DFT results

Task: estimate the r2SCAN result for P bound to the Mo vacancy in cubic Mo$_{3}$Al (space group Pm$\bar{3}$n) (P next to 11 Mo and 1 Al, one Al atom moved from its own site to a site of Mo).
Answer: shortest P-Mo interatomic distance 2.69 Å, shortest P-Al interatomic distance 2.82 Å and off-centre distance of phosphorus from the closest ideal aluminum site (vacated) 0.03 Å